When a small hole polaron in β-MoSi2 (P6_222) is calculated with r²SCAN (remark: no self-trapped carrier was found), the trapping energy is 0.00 eV.
We ran r²SCAN+rVV10 on a self-trapped electron in Sn3F8 (P21/c) and found that its trapping energy is 1.23 eV, its level below conduction band is 3.00 eV, its distortion energy is 1.77 eV and its hopping barrier is 0.63 eV.
We ran r²SCAN on a self-localized electron in orthorhombic YScO3 (Ibca) and found that its trapping energy is 0.47 eV, its level below conduction band is 1.64 eV and its distortion energy is 1.17 eV.
We ran r²SCAN on a self-localized electron in trigonal CaCu2S2 (P-3m1) (remark: no self-trapped carrier was found) and found that its trapping energy is 0.00 eV.
When a small hole polaron in rhombohedral InTe (R3m) is calculated with r²SCAN+rVV10 (remark: no self-trapped carrier was found), the trapping energy is 0.00 eV.
We ran r²SCAN on a small hole polaron in tetragonal Li8N2Te (I4_1md) and found that its trapping energy is 0.24 eV, its level above valence band is 0.68 eV and its distortion energy is 0.44 eV.
When a self-trapped electron in zinc-blende CdTe (F-43m) is calculated with r²SCAN+rVV10 (remark: no self-trapped carrier was found), the trapping energy is 0.00 eV.
When a small hole polaron in trigonal Cu2GaAlO4 (P-3m1) is calculated with r²SCAN (remark: no self-trapped carrier was found), the trapping energy is 0.00 eV.